DFT results

[PET-MAD-S 1.6 (machine-learned potential)] (11-20) Pb2SSe surface [R-3m, rhombohedral], 6.5 Å film: specific surface energy = 0.61 J m-2
[PBEsol] Te2GeO6 [P2_1/c, monoclinic], F substituting for O (site 1 of 3), 4.17% F: lattice constant a = 5.246 angstrom, unit cell dimension b = 7.114 angstrom, cell length c = 8.855 angstrom, average distance from the dopant site to its 2 nearest neighbors = 2.218 angstrom, relative change in volume per atom = 2.105 %
[rVV10] (010) FeB-type ZrSi surface, 5.7 Å film: DOS near EF (about ±0.2 eV) = 0.432 states/eV per atom
[PBEsol] (100) CdHfAs2O8 surface [I-4m2, tetragonal], 10.3 Å film: ionization potential (IP) = 7.48 eV
[optB88-vdW] (110) Ca2Ti2MnO8 surface [C2/m, monoclinic], 10.4 Å film: magnetic moment = 0.23 μB/atom
[PBE] hexagonal Sc3In, neutral native Sc interstitial, 24-atom cell: displacement d_max of the most displaced host atom = 0.658 angstrom
[PBE] (11-20) HfMoN2 surface [P-6m2, hexagonal], 8.8 Å film (remark: doubtful: it includes the strain energy of another functional's geometry): specific surface energy = 2.17 J m-2
[PBEsol] MnCoPdNi5 [P4/mmm]: DOS near EF (about ±0.4 eV) = 1.129 states/eV per atom, spin polarisation in the vicinity of the Fermi level = -52.01 %, maximum local spin moment = 3.464 Bohr magnetons
[PBEsol] RbCu4S3 [P4/mmm, tetragonal], neutral native S interstitial, 32-atom cell (remark: doubtful): DOS near EF (about ±0.4 eV) = 0.395 states/eV per atom
[PBEsol] NbWTi2O8 [Cm], neutral F interstitial, 36-atom cell, from the pure elements: formation energy = -1.55 eV
[optB88-vdW] (010) TiAl2 surface [Cmmm, orthorhombic], 12.0 Å film: DOS near EF (about ±0.2 eV) = 0.457 states/eV per atom
[HSE06@PBE] Mg2ZnO3 [Immm], (001) surface, 18.1 Å film: calculated smallest valence-to-conduction band gap at the same k-point = 3.111 eV
[LDA] (110) IrRhAl2 surface [P4/mmm, tetragonal], 6.3 Å film (remark: doubtful: it includes the strain energy of another functional's geometry): specific surface energy = 2.30 J m-2
[LDA] (100) WMoN2 surface [Pnnm, orthorhombic], 7.3 Å film: specific surface energy = 2.53 J m-2
[PBE] GaBAl6N8 [Cm, monoclinic]: electron effective mass m* = 0.31 mₑ
[r2SCAN] LiPdAl2 [Fm-3m, cubic]: DOS near EF (about ±0.4 eV) = 0.203 states/eV per atom
[r2SCAN] Na2AlInSi4O12 [C2, monoclinic], Sr substituting for Na (site 2 of 2), 1 in 4 (remark: doubtful: it includes the strain energy of another functional's geometry): substitution energy = 0.82 eV
[PBEsol] (001) MoSi2-type FeAl2 surface [I4/mmm, tetragonal], 12.7 Å film (remark: doubtful): average nearest-neighbour interatomic distance = 2.458 angstrom, film thickness measured between the outermost atomic centers = 11.01 angstrom, smallest interatomic separation = 2.447 angstrom
[MEAM (force field)] (111) fcc Pt surface, 6.9 Å film: specific surface energy = 1.71 J m-2 [experiment: Pt (Fm-3m): mean surface energy = 2.28 J/m² (at the melting point)]
[revPBE+D3(BJ)] CaMgF4 [Cmmm, orthorhombic], Li substituting for Mg, 1 in 4: calculated largest energy gap near the Fermi level = 7.072 eV, calculated gap between the highest occupied and lowest unoccupied levels = 0.000 eV
[LDA] chalcostibite CuSbS2 [Pnma, orthorhombic], Pb substituting for Sb, 1 in 8 (remark: doubtful: it includes the strain energy of another functional's geometry): substitution energy = -0.05 eV
[PBE+D3] (11-20) In3PSb2 surface [P3m1, trigonal], 4.5 Å film: ionization potential (IP) = 4.98 eV
[LDA] (010) Cd3HgTe4 surface [Cm, monoclinic], 9.2 Å film (remark: doubtful: it includes the strain energy of another functional's geometry): specific surface energy = 0.33 J m-2
[MACE-MPA-0 (machine-learned potential)] Ge7Sn [P3m1, trigonal], Bi substituting for Sn, 1 in 4: substitution energy = 0.63 eV
[r2SCAN] (001) SnS2 surface [Fd-3m, cubic], 5.2 Å film: calculated Eg = 1.62 eV [experiment: bulk SnS2 (phase not stated): band gap = 2.18 eV (bulk)]
[WC] Au [Im-3m]: average Fermi velocity = 14.04 10⁵ m/s
[LDA] W2MoS3Se3 [Cm, monoclinic], isolated sheet, 2 layers: calculated smallest valence-to-conduction band gap at the same k-point = 1.387 eV
[PBEsol] ScPb2TaO6 [Amm2, orthorhombic], In substituting for Pb, 1 in 8: substitution energy = 1.17 eV
[PBE] NbSi6C7 [R3m, rhombohedral]: formation energy from the elements = -0.14 eV atom⁻¹
[LDA] Al2B3P5 [Cm, monoclinic]: calculated Eg = 0.45 eV
[LDA] (001) AuCuSn2 surface [Pnnm, orthorhombic], 4.3 Å film: E_vac − EF = 4.56 eV
[PBE] SrMg2 [P63/mmc], neutral Sr vacancy, 36-atom cell: DOS near EF (about ±0.4 eV) = 0.688 states/eV per atom